| crystal | symmetry | case | method | result |
|---|---|---|---|---|
| PtCu2Al | C2/m | - | PBEsol | DOS near EF (about ±0.4 eV) 0.310 states/eV per atom |
| PtV2Te6 | - | sheet | r2SCAN | vacuum work function 5.1 eV |
| cubic vanadium trifluoride (VF₃) | #221 | neutral vanadium interstitial, 32-atom simulation cell, F-rich chemical potentials | PBEsol | energy of formation 14.7 eV |
| monoclinic C1 Ge4 Si4 Sn1 | #8 | - | r2SCAN | θD from elastic constants 450.3 K |
| tetragonal Ga3 Mn2 | #83 | (110) slab, 8.5 Å thick | HSE06 | theoretical bandgap energy 0.0 eV |
| tetragonal Co4 Ga3 Ge1 | #123 | (110) slab, 4.0 Å thick | r2SCAN | theoretical bandgap energy 0.0 eV |
| tetragonal ordered Ir₃In₀.₅Al₀.₅ | #123 | neutral Al(Ir) (next to 4 Al and 8 Ir), 32-atom supercell, referenced to the pure elements | r2SCAN | energy of formation -1.4 eV |
| hexagonal Fe3 Hf2 Sn1 | #194 | - | r2SCAN | DOS near EF (about ±0.4 eV) 0.516 states/eV per atom; electron spin polarization in an energy window around EF 0.43 %; largest local magnetic moment (spin contribution) 2.119 Bohr magnetons |